β-AgO₃V (Cm, No. 8) by r2SCAN+rVV10 -> formation energy -1.88 eV per atom
Bi₂₄O₄₁V₂ (P222, No. 16) by DFT (PBEsol) -> formation energy -1.39 eV per atom